Simulation summary

r²SCAN predicts that wurtzite CdTe (under biaxial strain of -0.75% in the (11-20) plane) has an E(ε) − E(0) of 0.890 meV/atom and a mean biaxial stress (tension positive) of -0.452 GPa.
r²SCAN gives IrPS (space group P213) (+3.6% uniaxial strain along [001], other dimensions held) an E(ε) − E(0) of 25.70 meV/atom and a tension-positive uniaxial stress of 14.35 GPa.
vdW-DF2 predicts that Li3NbO4 (space group I4/mmm) (under biaxial strain of -0.75% in the (110) plane) has an E(ε) − E(0) of 0.734 meV/atom and a mean biaxial stress (tension positive) of -1.554 GPa.
MS0 gives TiIrZnAl (space group F-43m) ([111] axis strained uniaxially by -3%) an E(ε) − E(0) of 14.31 meV/atom and a tension-positive uniaxial stress of -10.32 GPa.
optB88-vdW predicts that rock-salt InSe (space group Fm-3m) (under biaxial strain of +0.75% in the (001) plane) (remark: doubtful: the k-mesh, or the interpolation on it, may be too coarse) has an E(ε) − E(0) of 0.954 meV/atom and a mean biaxial stress (tension positive) of 0.593 GPa.
LDA predicts that Cd2Zn4S3Se3 (space group P3m1) (+1% biaxial (10-10) strain at constant perpendicular cell length) has an E(ε) − E(0) of 1.902 meV/atom and a mean biaxial stress (tension positive) of 1.590 GPa.
TM gives white tin (Sn) (ε = -3.6% along [100], all other strain components zero) (remark: doubtful) an E(ε) − E(0) of 12.56 meV/atom.
PET-OMAD-S (machine-learned potential) gives B2NP (space group P3m1) (+2% biaxial strain in the (10-10) plane) an E(ε) − E(0) of 11.75 meV/atom and a mean biaxial stress (tension positive) of 10.36 GPa.
mBEEF gives YAlO3 (space group Pnma) (-2.4% biaxial strain in the (001) plane) an E(ε) − E(0) of 14.92 meV/atom and a mean biaxial stress (tension positive) of -9.911 GPa.
GGA-PBEsol predicts that tetragonal SiS2 (space group I-42d) (+0.8% biaxial strain in the (110) plane) has an E(ε) − E(0) of 0.408 meV/atom and a mean biaxial stress (tension positive) of 0.434 GPa.
BLYP gives ferroelectric LiNbO3 (space group R3c) (+1% biaxial strain in the (0001) plane) an E(ε) − E(0) of 1.351 meV/atom and a mean biaxial stress (tension positive) of 1.848 GPa.
MACE-MPA-0 (machine-learned potential) gives super-Cmcm InSb ([001] axis strained uniaxially by -1.2%) (remark: doubtful: it relaxed to a cell whose proportions differ from the given one's by over 8%) an E(ε) − E(0) of 0.339 meV/atom and a tension-positive uniaxial stress of -0.317 GPa.
GGA-PBEsol gives ZnHgO2 (space group C2/c) (-4.5% biaxial strain in the (001) plane) an E(ε) − E(0) of 18.97 meV/atom and a mean biaxial stress (tension positive) of -5.087 GPa.
r²SCAN predicts that InGa4PAs4 (space group R3m) (under biaxial strain of +0.75% in the (0001) plane) has an E(ε) − E(0) of 1.283 meV/atom and a mean biaxial stress (tension positive) of 1.159 GPa.
PET-OMat-S (machine-learned potential) predicts that Sr2AlAsO6 (space group Fm-3m) ([111] axis strained uniaxially by -1%) has an E(ε) − E(0) of 1.228 meV/atom and a tension-positive uniaxial stress of -3.553 GPa.
GGA-PBEsol predicts that Sr4Te3 (space group R-3m) (+1% uniaxial strain along [11-20]) has an E(ε) − E(0) of 0.433 meV/atom and a tension-positive uniaxial stress of 0.351 GPa.
PET-OMAD-S (machine-learned potential) gives RbIn4I5 (space group I4/m) (under biaxial strain of +0.75% in the (001) plane) an E(ε) − E(0) of 0.620 meV/atom and a mean biaxial stress (tension positive) of 0.319 GPa.
LAK gives AgF (space group P6_3/mmc) (+2.4% biaxial (0001) strain at constant perpendicular cell length) an E(ε) − E(0) of 5.429 meV/atom and a mean biaxial stress (tension positive) of 2.932 GPa.
GGA-PBEsol predicts that PbB2SnO6 (space group R-3) ([0001] axis strained uniaxially by +2%) has an E(ε) − E(0) of 1.100 meV/atom and a tension-positive uniaxial stress of 1.471 GPa.
EAM (force field) predicts that Zr5Co (space group P4/mmm) (+4.5% shear strain between [100] and [001]) has an E(ε) − E(0) of 7.531 meV/atom and a shear stress σs of 2.601 GPa.
MACE-MPA-0 (machine-learned potential) gives NaAlSe2 (space group C2) ([010] axis strained uniaxially by -1.2%) an E(ε) − E(0) of 0.329 meV/atom and a tension-positive uniaxial stress of -0.240 GPa.
r2SCAN+SOC gives CdCuOS (space group P4/nmm) (under biaxial strain of -1.5% in the (100) plane) (remark: doubtful) an E(ε) − E(0) of 2.089 meV/atom.
vdW-DF-cx gives ordered Sc0.5In0.5N (space group R3m) ([0001] axis strained uniaxially by -0.75%) an E(ε) − E(0) of 0.433 meV/atom and a tension-positive uniaxial stress of -1.235 GPa.
SevenNet-l3i5 (machine-learned potential) gives GdCuMnGe2 (space group I-4m2) (under biaxial strain of -2.4% in the (100) plane) an E(ε) − E(0) of 7.486 meV/atom and a mean biaxial stress (tension positive) of -3.015 GPa.